According to rev-vdW-DF2, W4S6TeSe (space group Pm) has an isotropic shear modulus μ (Hill approximation) of 39.28 GPa, a Young's modulus (Voigt–Reuss–Hill average) of 94.92 GPa, an ω_max(Γ) of the simulation cell of 414.9 cm^-1, a ΔH_mix relative to W2S3Se (P2/m) and W2S3Te (P2/m) of 2.578 meV per atom, a νH of 0.208 and a direction-averaged hole mass mh (harmonic mean) of 0.829 m₀. At the MACE-MPA-0 (machine-learned potential) level, HfTiAu10Zn8 (space group I4/mmm, tetragonal) shows an isotropic shear modulus μ (Hill approximation) of 23.51 GPa, a Young's modulus (Voigt–Reuss–Hill average) of 66.14 GPa, an ω_max(Γ) of the simulation cell of 170.0 cm^-1, a ΔH_mix relative to HfAu5Zn4 (P4/mmm) and TiAu5Zn4 (P4/mmm) of 0.953 meV per atom, a νH of 0.407 and an isotropic aggregate VP of 3.321 km s⁻¹. At the HSE06 hybrid DFT level, BaCa2PSb (space group P4mm, tetragonal) shows an isotropic shear modulus μ (Hill approximation) of 11.89 GPa, a Young's modulus (Voigt–Reuss–Hill average) of 31.22 GPa, an elastic stiffness c11 of 61.45 GPa, an elastic stiffness c12 of 11.91 GPa, an elastic stiffness c13 of 22.29 GPa and an elastic stiffness c33 of 27.86 GPa. According to DFT (PBEsol), YAsS (space group Pnma, orthorhombic) has an isotropic shear modulus μ (Hill approximation) of 62.89 GPa, a Young's modulus (Voigt–Reuss–Hill average) of 153.4 GPa, a νH of 0.220, an isotropic aggregate VP of 5.697 km s⁻¹, a speed of sound (shear waves, polycrystal) of 3.414 km s⁻¹ and an elastic Debye temperature θD of 413.6 K. At the DFT (PBEsol) level, ZnVO3 (space group Cmcm) shows an isotropic shear modulus μ (Hill approximation) of 28.03 GPa, a Young's modulus (Voigt–Reuss–Hill average) of 78.48 GPa, an ω_max(Γ) of the simulation cell of 980.4 cm^-1, a largest on-site spin moment of 0.994 μ_B, a νH of 0.400 and an isotropic aggregate VP of 6.542 km s⁻¹. According to GFN1-xTB (tight binding), Al3Ga3PAs5 (space group R3) has an isotropic shear modulus μ (Hill approximation) of 31.28 GPa, a Young's modulus (Voigt–Reuss–Hill average) of 80.48 GPa, an elastic stiffness c11 of 108.5 GPa, an elastic stiffness c12 of 46.51 GPa, an elastic stiffness c13 of 31.59 GPa and an elastic stiffness c33 of 129.0 GPa. According to MACE-MPA-0+D3(BJ) (machine-learned potential), Ba4AsBr5 (space group Immm, orthorhombic) has an isotropic shear modulus μ (Hill approximation) of 11.33 GPa, a Young's modulus (Voigt–Reuss–Hill average) of 29.19 GPa, a νH of 0.288, an isotropic aggregate VP of 2.970 km s⁻¹, a speed of sound (shear waves, polycrystal) of 1.621 km s⁻¹ and an elastic Debye temperature θD of 158.1 K. At the DFT (PBEsol) level, LaBiO3 (space group P21/c, monoclinic) shows an isotropic shear modulus μ (Hill approximation) of 28.29 GPa, a Young's modulus (Voigt–Reuss–Hill average) of 73.70 GPa, a νH of 0.303, an isotropic aggregate VP of 3.571 km s⁻¹ and a speed of sound (shear waves, polycrystal) of 1.900 km s⁻¹.